Computed values

Q: What does PBEsol+DMFT give for Al4Ni5Ge (P4/mmm)?
A: The computed band gap is 0.00 eV.

Q: What does HSE06 give for InGa2NAs2 (P3m1)?
A: The computed band gap is 0.00 eV.